Cu₃RuO₄ (#2) by DFT (r2SCAN) => density 6.43 g/cm³, energy above competing phases 22 meV/atom, states at Fermi level 0.24 per eV per atom
AgGaS2 (R-3m) by DFT (r2SCAN) => density 5.66 g/cm³, energy above competing phases 172 meV/atom, cohesive energy 3.37 eV/atom [experimental value: AgGaS2 (chalcopyrite, I-42d): density 4.72 g/cm³ (X-ray)]
Nb₂V₅Cu₃ (#38) by DFT (r2SCAN) => density 7.54 g/cm³, energy above competing phases 65 meV/atom, cohesive energy 4.76 eV/atom, states at Fermi level 0.84 per eV per atom
niobium ditelluride (#194) by r2SCAN+rVV10 => density 6.93 g/cm³, energy above competing phases -49 meV/atom, cohesive energy 4.47 eV/atom, states at Fermi level 0.32 per eV per atom [experimental value: NbTe2 (hexagonal): density 7.6 g/cm³ (298 K)]
CoNiGe (#194) by DFT (r2SCAN) => density 9.05 g/cm³, energy above competing phases 44 meV/atom, cohesive energy 4.55 eV/atom, states at Fermi level 0.24 per eV per atom
W₂GeSi₃ (#51) by DFT (r2SCAN) => density 10.50 g/cm³, energy above competing phases 51 meV/atom, cohesive energy 5.82 eV/atom, states at Fermi level 0.07 per eV per atom
YGe₃N₃ (#1) by DFT (r2SCAN) => density 5.24 g/cm³, energy above competing phases 90 meV/atom, cohesive energy 4.86 eV/atom
Mn₂IrPd₂ (#65) by DFT (r2SCAN) => density 11.92 g/cm³, energy above competing phases 173 meV/atom, cohesive energy 4.64 eV/atom, states at Fermi level 0.52 per eV per atom
TeO3 (Cmcm) by r2SCAN+rVV10 => density 5.74 g/cm³, cohesive energy 3.65 eV/atom [experimental value: TeO3 (R-3c): density 5.07 g/cm³]
Zn3FeO4 (Cmcm) by r2SCAN+U => density 5.42 g/cm³, energy above competing phases 212 meV/atom
Ba2Ag4O3 (P63/mmc) by DFT (r2SCAN) => density 7.11 g/cm³, energy above competing phases 204 meV/atom, cohesive energy 3.83 eV/atom, states at Fermi level 0.04 per eV per atom
Pd₆S (#163) by DFT (r2SCAN) => density 10.38 g/cm³, energy above competing phases 4 meV/atom, cohesive energy 4.09 eV/atom, states at Fermi level 0.57 per eV per atom
Cs2XeF6 (Cmce) by DFT (r2SCAN) => density 4.04 g/cm³, energy above competing phases 161 meV/atom, cohesive energy 2.30 eV/atom
YPaO₄ (#123) by DFT (r2SCAN) => density 8.27 g/cm³, cohesive energy 7.66 eV/atom
MnFe₃F₁₀ (#1) by r2SCAN+U => density 3.70 g/cm³, energy above competing phases 29 meV/atom
Li4Fe3CoAs4 (P-42m) by DFT (r2SCAN) => density 4.69 g/cm³, energy above competing phases 101 meV/atom, cohesive energy 3.44 eV/atom, states at Fermi level 0.08 per eV per atom
NpPd₂Sb (#62) by r2SCAN+rVV10 => density 11.66 g/cm³, energy above competing phases 44 meV/atom, cohesive energy 4.89 eV/atom, states at Fermi level 0.26 per eV per atom
AuRuF₇ (#19) by r2SCAN+rVV10 => density 5.76 g/cm³, energy above competing phases 0 meV/atom, cohesive energy 3.50 eV/atom
Zn₂ZrS₄ (#156) by r2SCAN+rVV10 => density 3.99 g/cm³, cohesive energy 4.34 eV/atom, states at Fermi level 0.203 per eV per atom
GaTi₂SiN₅ (#12) by DFT (r2SCAN) => density 4.56 g/cm³, energy above competing phases 135 meV/atom, cohesive energy 5.76 eV/atom
Mn₃Ir (#194) by DFT (r2SCAN) => density 10.49 g/cm³, energy above competing phases 28 meV/atom, cohesive energy 4.54 eV/atom, states at Fermi level 0.51 per eV per atom [experimental value: Mn3Ir (L12 (AuCu3 type), Pm-3m): density 11070 kg/m³]
CrMn₄C₃ (#63) by DFT (PBEsol) => density 7.42 g/cm³, energy above competing phases 115 meV/atom, states at Fermi level 0.95 per eV per atom
LuGa3O6 (R3) by DFT (r2SCAN) => density 7.58 g/cm³, energy above competing phases 95 meV/atom, cohesive energy 5.45 eV/atom
Ir₂PdGe (#127) by DFT (r2SCAN) => density 16.12 g/cm³, energy above competing phases 138 meV/atom, cohesive energy 5.70 eV/atom, states at Fermi level 0.70 per eV per atom
Zr₂GeO₂ (#2) by DFT (r2SCAN) => density 6.39 g/cm³, energy above competing phases 62 meV/atom, cohesive energy 6.72 eV/atom, states at Fermi level 0.15 per eV per atom
spinel magnesium ferrite by DFT (r2SCAN) => density 4.41 g/cm³, cohesive energy 5.20 eV/atom [experimental value: density 4.52 g/cm³ (cubic)]
beryllium aluminate (#227) by DFT (r2SCAN) => density 3.71 g/cm³, energy above competing phases 54 meV/atom, cohesive energy 6.37 eV/atom [experimental value: BeAl2O4 (Pnma): density 3.76 g/cm³]
BaSrYNbO₆ (#86) by DFT (r2SCAN) => density 5.71 g/cm³, energy above competing phases 11 meV/atom, cohesive energy 6.52 eV/atom
Li₂Ba₂B₁₅ (#123) by DFT (r2SCAN) => density 3.84 g/cm³, energy above competing phases 18 meV/atom, cohesive energy 5.69 eV/atom, states at Fermi level 0.06 per eV per atom
In₂MoO₆ (#60) by DFT (r2SCAN) => density 6.44 g/cm³, energy above competing phases 49 meV/atom, cohesive energy 4.98 eV/atom
AsSe₂ (#5) by r2SCAN+rVV10 => density 4.86 g/cm³, energy above competing phases 23 meV/atom, cohesive energy 2.91 eV/atom
MgZr₂O₅ (#63) by DFT (r2SCAN) => density 4.42 g/cm³, energy above competing phases 56 meV/atom, cohesive energy 6.90 eV/atom